Computed values

double perovskite barium iron molybdate (space group #225), under biaxial strain of -0.8% in the (110) plane; DFT (r2SCAN); density 6.676 g/cm³; mean distance to the nearest neighbour 2.137 Å; shortest distance from Mo to its first shell of neighbours 1.948 Å; longest distance from Mo to its first shell of neighbours 1.953 Å; strain normal to the (110) plane 0.557 %
Cd1 Li2 S2 Si1 Te2 (space group #5); DFT (PBEsol); density 4.028 g/cm³; mean distance to the nearest neighbour 2.358 Å; lattice constant a 12.86 Å; lattice constant b 5.833 Å; lattice constant c 5.682 Å; β of the conventional cell 113.6 °
As3 Fe2 P5 Si8 (space group #1), P1 atomic arrangement with 53% mixed pairs; hybrid DFT (HSE06); density 4.004 g/cm³; mean distance to the nearest neighbour 2.262 Å; lattice constant a 6.100 Å; lattice constant b 6.290 Å; lattice constant c 8.635 Å
Al2 Ir2 Mn1 Ru1 Zr2 (space group #115); DFT (PBEsol); density 10.75 g/cm³; mean distance to the nearest neighbour 2.684 Å; lattice constant a 4.400 Å; lattice constant c 6.200 Å; mean distance from the Ru site to its 8 nearest neighbours 2.701 Å
Ag1 Sb2 Te4 (space group #156); r2SCAN+rVV10; density 6.480 g/cm³; mean distance to the nearest neighbour 2.893 Å; lattice constant a 4.063 Å; lattice constant c 15.45 Å; mean distance from the Sb site to its 6 nearest neighbours 3.099 Å
W2RhAl3 (space group R-3m); DFT (r2SCAN); density 10.64 g/cm³; mean distance to the nearest neighbour 2.520 Å; lattice constant a 5.066 Å; lattice constant c 11.62 Å; mean distance from the Rh site to its 6 nearest neighbours 2.426 Å
TaSiC2 (space group Pmm2); r2SCAN+rVV10; density 8.387 g/cm³; mean distance to the nearest neighbour 1.821 Å; lattice constant a 2.586 Å; lattice constant b 2.887 Å; lattice constant c 6.181 Å; mean distance from the Ta site to its 4 nearest neighbours 2.451 Å
Cr1 Ir1 Lu2 O8 (space group #65); DFT (r2SCAN); density 8.284 g/cm³; mean distance to the nearest neighbour 1.944 Å; lattice constant a 6.652 Å; lattice constant b 6.838 Å; lattice constant c 6.365 Å; mean distance from the Lu site to its 6 nearest neighbours 2.185 Å